At the r2SCAN level, In and Lu co-doped wurtzite AlN (4.17% and 4.17% of cation sites, respectively) (stress-free, one quasi-random Al44In2Lu2N48 cell) (remark: the same calculation in HSE06 missed its lab check) shows a calculated band-gap energy (counting any defect levels) of 4.2 eV.

According to HSE06 on r²SCAN+rVV10 geometries, rock-salt MgO with 4 Be for Mg in 16 formula units (one quasi-random cell, (111) film at -1% biaxial strain, space group P1) (remark: not checked against measurements; for one orientation of the dopants) has a calculated band-gap energy of 6.6 eV.

According to r²SCAN+rVV10, a coherent rutile TiO2/SnO2 multilayer with periodic (001) stacking (1 and 1 cation planes in turn, stress-free, space group Cmm2) (remark: not checked against measurements) has a calculated band-gap energy of 2.4 eV.

At the PBEsol level, rutile-type TiO2 ((101) film clamped to the lattice of RuO2, space group P21/c) (remark: not checked against measurements) shows a calculated band-gap energy of 1.9 eV.

At the PBEsol level, ZrO2 (Pca2₁) doped with Ti at 6.25% of the cation sublattice ((111) film at +2% biaxial strain, one quasi-random Zr30Ti2O64 cell) (remark: not checked against measurements) shows a calculated band-gap energy (counting any defect levels) of 3.0 eV.

At the HSE06 on r²SCAN+rVV10 geometries level, ZrO2 (Pca2₁) doped with Ti at 18.8% of the cation sublattice (stress-free, one quasi-random Zr26Ti6O64 cell, uniform polarization reversal with oxygen crossing the cation planes, through Pbcm) shows a calculated band-gap energy (at the transition state) of 4.5 eV.

At the r²SCAN+rVV10 level, the 180° domain wall on the (31-40) plane in wurtzite ZnO (an IDB* with a kink every 3½ cells, whose step moves those kinks, at -3% biaxial strain across the polar axis) (remark: not checked against measurements; small changes of the gap are unreliable) shows a calculated band-gap energy (of a single domain, on the supercell's k-mesh) of 1.2 eV, a calculated band-gap energy (with the walls, on the supercell's k-mesh) of 1.2 eV, a ΔE_VBM relative to a single domain of 0.05 eV and a conduction band edge energy referenced to the single-domain conduction band edge of 0.05 eV.

At the HSE06 on r²SCAN+rVV10 geometries level, perovskite BaTiO3 with 6 Sn for Ti in 8 formula units (one quasi-random cell, stress-free, space group P4mm) (remark: not checked against measurements) shows a calculated band-gap energy of 3.6 eV.

According to HSE06 on r²SCAN+rVV10 geometries, tetragonal (P42/nmc) HfO2 with Gd on 6.25% of the cation sites and compensating vacancies on 1.56% of the O sites (clamped to the polar phase's (001) plane at 0% biaxial strain, in its own lowest orientation, one quasi-random Hf30Gd2O63 cell) (remark: not checked against measurements; the tetragonal cell is distorted, and is tetragonal only on average; 4f levels left out) has a calculated band-gap energy (counting any defect levels) of 6.0 eV.

At the HSE06 on r²SCAN+rVV10 geometries level, wurtzite Al0.67Sc0.33N with In on 12.5% of the cation sites (stress-free, one quasi-random Al26Sc16In6N48 cell, uniform polarization reversal through the layered hexagonal structure) shows a calculated band-gap energy (at the transition state) of 3.0 eV.

At the HSE06 on r²SCAN+rVV10 geometries level, the antipolar Pbca phase of HfO2 with Al substituted on 6.25% of the cation sites and 1.56% of the O sites vacant for charge compensation (clamped to the polar phase's (111) plane at -2% biaxial strain, in its own lowest orientation, one quasi-random Hf30Al2O63 cell) (remark: not checked against measurements) shows a calculated band-gap energy (counting any defect levels) of 5.2 eV.

At the r²SCAN+rVV10 level, the 180° domain wall on (10-10) in wurtzite AlP (the zigzag inversion boundary IDB*) (remark: not checked against measurements; small changes of the gap are unreliable) shows a calculated band-gap energy (of a single domain, on the supercell's k-mesh) of 2.3 eV, a calculated band-gap energy (with the walls, on the supercell's k-mesh) of 2.3 eV, a ΔE_VBM relative to a single domain of 0.01 eV and a conduction band edge energy referenced to the single-domain conduction band edge of -0.01 eV.